First-principles data

rhombohedral Co7Mo6 [No. 166], for T = 600 K
functional: DFT-r2SCAN
remark: metallic, and in good metals electrons carry most of the heat; the lattice part leaves out scattering by electrons, so may be too high
a-axis phonon thermal conductivity κ_ph: 6.0 W/mK
phonon thermal conductivity along b: 6.0 W/mK
phonon thermal conductivity parallel to c: 5.1 W/mK

Lu6RuO12 [R-3], at 300 K
functional: DFT-r2SCAN
remark: metallic, and in good metals electrons carry most of the heat; the lattice part leaves out scattering by electrons, so may be too high
lattice contribution to the thermal conductivity: 3.0 W/mK
lattice thermal conductivity without isotope scattering: 3.0 W/mK
phonon thermal conductivity for a grain size of 100 nm: 2.1 W/mK
phonon thermal diffusivity D_ph: 1.2 mm²/s
C_V/V: 2.64 MJ/(m³ K)
C_v-weighted anharmonic phonon linewidth as % of frequency: 2.6

triclinic Ge2O3F2 [No. 2], for T = 300 K
functional: DFT-r2SCAN
lattice contribution to the thermal conductivity: 8.6 W/mK
lattice thermal conductivity without isotope scattering: 8.6 W/mK
phonon thermal conductivity for a grain size of 100 nm: 6.0 W/mK
phonon thermal diffusivity D_ph: 2.8 mm²/s
C_V/V: 3.08 MJ/(m³ K)
C_v-weighted anharmonic phonon linewidth as % of frequency: 1.6

MgMnSc4S8 [R3m], at 600 K
functional: DFT-r2SCAN
lattice contribution to the thermal conductivity: 2.4 W/mK
lattice thermal conductivity without isotope scattering: 2.4 W/mK
phonon thermal conductivity for a grain size of 100 nm: 1.7 W/mK
phonon thermal diffusivity D_ph: 1.3 mm²/s
C_V/V: 1.86 MJ/(m³ K)
C_v-weighted anharmonic phonon linewidth as % of frequency: 4.1

orthorhombic barium magnesium fluoride [No. 36], for T = 300 K
functional: DFT-r2SCAN
lattice contribution to the thermal conductivity: 1.6 W/mK
lattice thermal conductivity without isotope scattering: 1.7 W/mK
phonon thermal conductivity for a grain size of 100 nm: 1.3 W/mK
phonon thermal diffusivity D_ph: 0.66 mm²/s
C_V/V: 2.48 MJ/(m³ K)
C_v-weighted anharmonic phonon linewidth as % of frequency: 6.1

Cu2InAlSe2S2 [C2], at 300 K
functional: DFT-r2SCAN
a-axis phonon thermal conductivity κ_ph: 5.4 W/mK
phonon thermal conductivity along b: 4.8 W/mK
phonon thermal conductivity parallel to c: 5.3 W/mK

tetragonal cesium tetrafluoromanganate(II) [No. 139], for T = 300 K
functional: r2SCAN+U
a-axis phonon thermal conductivity κ_ph: 2.0 W/mK
phonon thermal conductivity along b: 2.0 W/mK
phonon thermal conductivity parallel to c: 1.1 W/mK

monoclinic Pd2MnZn2O8 [No. 12], for T = 300 K
functional: DFT-r2SCAN
lattice contribution to the thermal conductivity: 12 W/mK
lattice thermal conductivity without isotope scattering: 12 W/mK
phonon thermal conductivity for a grain size of 100 nm: 6.2 W/mK
phonon thermal diffusivity D_ph: 4.2 mm²/s
C_V/V: 2.82 MJ/(m³ K)
C_v-weighted anharmonic phonon linewidth as % of frequency: 1.8

monoclinic BaBiO4B [No. 12], for T = 300 K
functional: DFT-r2SCAN
lattice contribution to the thermal conductivity: 1.8 W/mK
lattice thermal conductivity without isotope scattering: 1.9 W/mK
phonon thermal conductivity for a grain size of 100 nm: 1.6 W/mK
phonon thermal diffusivity D_ph: 0.95 mm²/s
C_V/V: 1.94 MJ/(m³ K)
C_v-weighted anharmonic phonon linewidth as % of frequency: 4.2

tetragonal tristrontium aluminate [No. 139], for T = 600 K
functional: DFT-r2SCAN
a-axis phonon thermal conductivity κ_ph: 5.3 W/mK
phonon thermal conductivity along b: 5.3 W/mK
phonon thermal conductivity parallel to c: 3.3 W/mK

Cu2O(SeO3) [P21/c], at 300 K
functional: DFT-r2SCAN
a-axis phonon thermal conductivity κ_ph: 3.8 W/mK
phonon thermal conductivity along b: 4.5 W/mK
phonon thermal conductivity parallel to c: 3.2 W/mK

monoclinic P2Se [No. 11], for T = 300 K
functional: r2SCAN+rVV10
a-axis phonon thermal conductivity κ_ph: 4.8 W/mK
phonon thermal conductivity along b: 20 W/mK
phonon thermal conductivity parallel to c: 1.9 W/mK

D022 TaPd3 [I4/mmm], at 600 K
functional: DFT-r2SCAN
remark: metallic, and in good metals electrons carry most of the heat; by r2SCAN, their part is 74 W/(m K) at 300 K; the lattice part leaves out scattering by electrons, so may be too high
lattice contribution to the thermal conductivity: 5.0 W/mK
lattice thermal conductivity without isotope scattering: 5.0 W/mK
phonon thermal conductivity for a grain size of 100 nm: 4.3 W/mK
phonon thermal diffusivity D_ph: 1.8 mm²/s
C_V/V: 2.70 MJ/(m³ K)
C_v-weighted anharmonic phonon linewidth as % of frequency: 1.8

trigonal Pt2Se3S [No. 164], for T = 600 K
functional: r2SCAN+rVV10
a-axis phonon thermal conductivity κ_ph: 23 W/mK
phonon thermal conductivity along b: 23 W/mK
phonon thermal conductivity parallel to c: 1.5 W/mK

trigonal Nb2Li2SeS3 [No. 156], for T = 600 K
functional: DFT-r2SCAN
lattice contribution to the thermal conductivity: 4.5 W/mK
lattice thermal conductivity without isotope scattering: 4.5 W/mK
phonon thermal conductivity for a grain size of 100 nm: 3.8 W/mK
phonon thermal diffusivity D_ph: 1.8 mm²/s
C_V/V: 2.44 MJ/(m³ K)
C_v-weighted anharmonic phonon linewidth as % of frequency: 4.8

rhombohedral Sn3FeCu2S8 [No. 166], for T = 300 K
functional: DFT-r2SCAN
lattice contribution to the thermal conductivity: 3.5 W/mK
lattice thermal conductivity without isotope scattering: 3.6 W/mK
phonon thermal conductivity for a grain size of 100 nm: 2.1 W/mK
phonon thermal diffusivity D_ph: 1.9 mm²/s
C_V/V: 1.90 MJ/(m³ K)
C_v-weighted anharmonic phonon linewidth as % of frequency: 3.3